DFT results

uncovered (110) surface of GeO₂ with the rutile structure, ordered monolayer of the phosphonic acid C6H7O3P (R-PO(OH)2 → RPO3H* + H*, R = phenyl, H* on a surface anion), 3.74 molecules per nm², 2 per cell; rev-vdW-DF2 (remark: this kind of calculation missed its lab check; sensitive to the slab's thickness; such tilts were far too large; a proton has passed between the heads, so the equation gives their average form); mean chain tilt from the substrate normal 33.5 deg